First-principles data

Nd12ScMg45 [R3m], interstitial H / r2SCAN (remark: 4f moments left out) / H–host binding energy for a single guest atom: 0.84 eV / relaxation volume Ω_rel of an interstitial hydrogen atom: 1.3 Å^3 / change in total cell magnetisation on addition of one hydrogen atom: 0.72 Bohr magnetons
PtTi5B8 [Pmmm] / r2SCAN / G: 213 GPa / modulus of elasticity: 498 GPa